DFT results

[MACE-MPA-0 (machine-learned potential)] manganese iridium cobalt germanide MnIrCoGe (space group F-43m): formation energy = -0.24 eV/atom
[B3PW91] WOBr4 (tungsten oxytetrabromide) (space group I4), -2.25% equibiaxial strain in (001): computed band gap = 2.07 eV
[HSE06+D3(BJ)] C32H34N2O2S2 (space group P-1): computed band gap = 1.20 eV
[DFT-r2SCAN] TaV2Si6 (space group C222): longest distance from Ta to its first shell of neighbours = 2.705 Å
[r²SCAN+D3(BJ)] Ga2TeSe (space group P63mc) (remark: doubtful): lowest optical phonon at the zone centre (negative if imaginary) = 30.59 cm⁻¹
[TM] titanium iron lead oxide TiFePb2O6 (space group Fm-3m): net magnetic moment = 0.20 μB/atom
[DFT-PBEsol] lanthanum iridium oxide La6IrO12 (space group R-3), +3% (0001) biaxial strain, out-of-plane dimension fixed: largest spin moment on one atom = 1.541 μB, median energy of the optical transitions = 5.914 eV, energy relative to the unstrained cell = 23.47 meV/atom, mean in-plane stress, positive in tension = 7.699 GPa
[DFT-PBEsol] tantalum niobium nitride TaNb5N6 (space group R3): computed band gap = 0.00 eV
[AK13] Ba3ZrTi2O9 (space group Amm2), -1% biaxial strain in the (001) plane (remark: doubtful): hole mass (harmonic mean over directions) = 1.706 m_e
[DFT-r2SCAN] SnSi2O6 (space group C222), +2.4% equibiaxial strain in (001): lattice constant a = 5.313 Å, lattice constant b = 9.784 Å, lattice constant c = 5.677 Å, density = 3.049 g/cm³, mean distance to the nearest neighbour = 1.652 Å, shortest distance from O to its first shell of neighbours = 1.617 Å
[DFT-HSE06] scandium zirconium nitride Sc3Zr2N4 (space group R-3m): density of states within about 0.2 eV of the Fermi level = 0.241 states/eV per atom
[HSE03] Sc5Co4Pb intermetallic (space group P4/mmm) (remark: doubtful: it relaxed to a cell whose proportions differ from the given one's by over 8%): computed band gap = 0.00 eV
[MACE-MPA-0 (machine-learned potential)] cesium gallium chloride CsGaCl3 (space group Pm-3m): longitudinal speed of sound in a polycrystal = 3.687 km/s, transverse speed of sound in a polycrystal = 1.880 km/s, elastic Debye temperature = 205.0 K
[DFT-PBEsol] scandium carbide ScC2 (space group C2/m): bulk modulus = 125 GPa
[DFT-PBEsol] Pd2Cu13 intermetallic (space group P-1), +3% equibiaxial strain in (001): volume = 12.0 Å³/atom
[SevenNet-0 (machine-learned potential)] Mo12IrRh3 intermetallic (space group Fm-3): lowest optical phonon at the zone centre (negative if imaginary) = 90.39 cm⁻¹